According to DFT (LDA), sodium- and aluminum-codoped wurtzite ZnO, with 8.33% and 8.33% of cation sites occupied, respectively (zero external stress, random alloy modelled by one Zn40Na4Al4O48 SQS) (remark: not checked against measurements) has a longitudinal sound speed along c at open circuit of 6.37 km/s. At the r2SCAN+rVV10 level, wurtzite ZnO doped with 25% Mg on the cation sites, with the dopants aligned in continuous columns along the c axis (Zn36Mg12O48 supercell, cell shape and volume relaxed to zero stress) (remark: not checked against measurements) shows a longitudinal sound speed along c at open circuit of 6.77 km/s. According to DFT (r2SCAN), wz-Al0.75Sc0.25N with Zr and compensating vacancies on 6.25% and 2.08% of the cation lattice sites, respectively (film orientation (0001), -1% biaxial strain, Al32Sc12Zr3N48 simulation cell, one quasi-random structure) (remark: not checked against measurements) has a longitudinal sound speed along c at open circuit of 8.84 km/s. At the r2SCAN+rVV10 level, wurtzite AlN with 25% Sc on the cation sublattice (film orientation (0001), +3% biaxial strain, Al36Sc12N48 simulation cell, one quasi-random structure) (remark: not checked against measurements) shows a longitudinal sound speed along c at open circuit of 8.84 km/s. According to DFT (r2SCAN), wurtzite Al0.75Sc0.25N with 8.33% La on the cation sublattice (film orientation (0001), -3% biaxial strain, Al32Sc12La4N48 simulation cell, one quasi-random structure) (remark: not checked against measurements) has a longitudinal sound speed along c at open circuit of 8.69 km/s. At the DFT-PBEsol level, wurtzite ZnO with 33.3% Mg on the cation sublattice (film orientation (0001), +1% biaxial strain, Zn32Mg16O48 simulation cell, one quasi-random structure) (remark: not checked against measurements) shows a longitudinal sound speed along c at open circuit of 6.47 km/s. According to DFT-PBEsol, zinc- and titanium-codoped wurtzite GaN, with 12.5% and 12.5% of cation sites occupied, respectively (zero external stress, random alloy modelled by one Ga36Zn6Ti6N48 SQS) (remark: not checked against measurements) has a longitudinal sound speed along c at open circuit of 7.45 km/s. At the DFT (LDA) level, zinc- and zirconium-codoped wurtzite AlN, with 16.7% and 16.7% of cation sites occupied, respectively (film orientation (0001), 0% biaxial strain, Al32Zn8Zr8N48 simulation cell, one quasi-random structure) (remark: not checked against measurements) shows a longitudinal sound speed along c at open circuit of 8.25 km/s. At the DFT (r2SCAN) level, wurtzite ZnO ((0001) film at +2% biaxial strain) (remark: not checked against measurements) shows a longitudinal sound speed along c at open circuit of 6.09 km/s. At the r2SCAN+rVV10 level, wurtzite AlN with O on 6.25% of the anion sites and compensating vacancies on 2.08% of the cation sites ((0001) film at -2% biaxial strain, Al47N45O3 cell) (remark: not checked against measurements) shows a longitudinal sound speed along c at open circuit of 11.45 km/s. According to DFT (r2SCAN), wurtzite GaN with 8.33% B on the cation sublattice (film orientation (0001), +1% biaxial strain, Ga44B4N48 simulation cell, one quasi-random structure) (remark: not checked against measurements) has a longitudinal sound speed along c at open circuit of 8.19 km/s. According to r2SCAN+rVV10, wurtzite AlN with Er on 33.3% of the cation sites (stress-free, one quasi-random Al32Er16N48 cell) has a longitudinal sound speed along c at open circuit of 6.77 km/s. According to hybrid DFT (HSE06), wurtzite GaN with 25% La on the cation sublattice (zero external stress, random alloy modelled by one Ga36La12N48 SQS) (remark: not checked against measurements) has a longitudinal sound speed along c at open circuit of 6.41 km/s. At the DFT-PBEsol level, wurtzite GaN with 16.7% Gd on the cation sublattice (zero external stress, random alloy modelled by one Ga40Gd8N48 SQS) (remark: not checked against measurements) shows a longitudinal sound speed along c at open circuit of 6.55 km/s. According to r2SCAN+rVV10, wz-ZnO with Sn and compensating vacancies on 4.17% and 4.17% of the cation lattice sites, respectively (zero external stress, random alloy modelled by one Zn44Sn2O48 SQS) (remark: not checked against measurements) has a longitudinal sound speed along c at open circuit of 5.85 km/s. According to DFT (LDA), wurtzite Al0.67Sc0.33N with 8.33% In on the cation sublattice (zero external stress, random alloy modelled by one Al28Sc16In4N48 SQS) has a longitudinal sound speed along c at open circuit of 8.04 km/s.